Calculations on a Zn atom (bonded to 4 O at 1.92 to 2.15 Å) in amorphous InGaZnO4 cooled from the melt at 270 K/ps (defect-free, melt-quenched sample 7) with LAK on r²SCAN geometries (remark: such values missed their lab check; a learned potential made the glass) yield a QCC C_Q for Zn-67 of 30.7 MHz.
With HSE06 on r²SCAN geometries, we obtain for a Zn atom (bonded to 5 O; to 4 O without the defect; 3.67 Å from the defect) at interstitial H (charge +1; as a hydroxyl; nearest metals Zn at 2.5 Å, Zn at 2.7 Å, Zn at 2.8 Å, In at 2.9 Å and Ga at 3.6 Å) in amorphous 4:2:3 indium-gallium-zinc oxide (remark: such values missed their lab check; a learned potential made the glass) a QCC C_Q for Zn-67 of -26.1 MHz.
Calculations on a Zn atom (bonded to 4 O; 3.41 Å from the defect) at an O vacancy (charge 0; the missing O was bonded to 2 In and 2 Zn; nearest metals In at 1.4 Å, Zn at 2.1 Å, In at 2.7 Å, Zn at 3.2 Å and Zn at 3.3 Å) in amorphous In-Zn oxide (In:Zn = 1:3) with DFT-r2SCAN (remark: such values missed their lab check; a learned potential made the glass; includes a lasting rearrangement of the glass) yield a QCC C_Q for Zn-67 of -9.8 MHz and an asymmetry parameter η of the electric field gradient tensor of 0.65.
With HSE06 on r²SCAN geometries, we obtain for a Zn atom (bonded to 4 O; 3.66 Å from the defect) at an O vacancy holding one H (charge +1; as H on metal; the missing O was bonded to 1 Ga and 2 Zn; nearest metals Zn at 1.9 Å, Ga at 1.9 Å, Zn at 2.3 Å, Zn at 3.5 Å and In at 3.6 Å) in amorphous 1:1:4 indium-gallium-zinc oxide (remark: such values missed their lab check; a learned potential made the glass) a QCC C_Q for Zn-67 of -13.2 MHz.
Calculations on a Zn atom (bonded to 4 O at 1.92 to 2.04 Å) in amorphous indium zinc oxide with an atomic In:Zn ratio of 1:5 (defect-free, melt-quenched sample 1) with HSE06 on r²SCAN geometries (remark: such values missed their lab check; a learned potential made the glass) yield a QCC C_Q for Zn-67 of -22.2 MHz.
Calculations on a Zn atom (bonded to 4 O; 3.99 Å from the defect) at interstitial H (charge -1; as a hydroxyl; nearest metals Zn at 2.4 Å, Zn at 2.5 Å, In at 2.7 Å, Zn at 2.8 Å and Zn at 3.3 Å) in amorphous 1:1:2 indium-gallium-zinc oxide with DFT-r2SCAN (remark: such values missed their lab check; a learned potential made the glass; metals trap two of the electrons, and in HSE06 such forms are almost never as stable as charge +1; includes a lasting rearrangement of the glass) yield a QCC C_Q for Zn-67 of 18.3 MHz and an asymmetry parameter η of the electric field gradient tensor of 0.30.
With LAK on r²SCAN geometries, we obtain for a Zn atom (bonded to 4 O; 2.96 Å from the defect) at an O vacancy holding two H (charge +2; as one H on metal and a hydroxyl; the missing O was bonded to 2 In and 2 Zn; nearest metals Zn at 1.9 Å, In at 2.0 Å, In at 2.3 Å, Zn at 3.0 Å and Zn at 3.5 Å) in amorphous indium zinc oxide with an atomic In:Zn ratio of 1:2 (remark: such values missed their lab check; a learned potential made the glass; the sign means little, as η is near 1) a QCC C_Q for Zn-67 of -26.4 MHz.